Calculated properties

Within ωB97M-V/SMD//B3LYP-D4, the transition state in the aqueous cleavage of the W-O bond of WO2(OH)-OWO2OH (a cluster model of WO3) by OH⁻ (3 further explicit waters, etchant at 1 mol/L, hydrolysis; at this point: W-O breaks) is found to have a W-O WBO (bond to leaving group) of 0.07, an IAO atomic charge at the W centre of 2.08 e and a leaving-oxygen IAO charge of -0.84 e.